Simulation summary

Compound  Case  Method  Remark  Thermochemical threshold at 0 K [eV]
gas-phase dissociative ionization e⁻ + SiI(OMe)3 → SiI(OMe)2 + OCH3⁺ (rearranged) + 2 e⁻  -  B2GP-PLYP-D3(BJ)//ωB97X-D3(BJ)  not checked against measurements  12.26
the gas-phase dissociative electron attachment e⁻ + AgCl(CO) → Ag(CO) + Cl⁻  -  PBE0-D3(BJ)//ωB97X-D3(BJ)  not checked against measurements  0.66
gas-phase ion-pair formation e⁻ + InMe(CF3) → In(CF3)⁺ + CH3⁻ + e⁻  -  B2GP-PLYP-D3(BJ)//ωB97X-D3(BJ)  not checked against measurements  8.91
gas-phase dissociative electron attachment e⁻ + CF2=CH → CF2 + CH⁻  parent molecule: 2,2-difluorovinyl radical  B2GP-PLYP-D3(BJ)//ωB97X-D3(BJ)  not checked against measurements  3.75
gas-phase electron-impact dissociative ionization Be(OH) + e⁻ → OH⁺ + Be + 2e⁻  -  ωB97M-V//ωB97X-D3(BJ)  not checked against measurements  17.43
gas-phase ion-pair formation e⁻ + WO2(OH)(OtBu) → WO2(OtBu)⁺ + OH⁻ + e⁻  -  PBE0-D3(BJ)//ωB97X-D3(BJ)  not checked against measurements  11.86
the gas-phase ion-pair formation e⁻ + GaPhCl2 → GaCl2⁻ + Ph⁺ + e⁻  -  B2GP-PLYP-D3(BJ)//ωB97X-D3(BJ)  not checked against measurements  8.91
CH₂FCH₂⁺ (rearranged) + F + 2e⁻ channel in the electron ionization of gas-phase CH₂FCH₂F  parent molecule: 1,2-difluoroethane  r²SCAN-D4//ωB97X-D3(BJ)  -  12.36
gas-phase dissociative ionization e⁻ + SiH3(NHtBu) → SiH3⁺ + NHtBu + 2 e⁻  -  ωB97M-V//ωB97X-D3(BJ)  not checked against measurements  12.13
RuCl₂(OH)⁻ formation by electron attachment to gas-phase RuCl₃(OH) with loss of a neutral chlorine atom  -  PBE0-D3(BJ)//ωB97X-D3(BJ)  not checked against measurements  -0.35
gas-phase ion-pair formation e⁻ + ZrF4(PMe3) → ZrF3(PMe3)⁺ + F⁻ + e⁻  -  r²SCAN-D4//ωB97X-D3(BJ)  not checked against measurements  8.83
process WF₄Cl₂(g) + e⁻ → WF₃Cl₂(g) + F⁺(g) + 2e⁻  -  B2GP-PLYP-D3(BJ)//ωB97X-D3(BJ)  not checked against measurements  21.79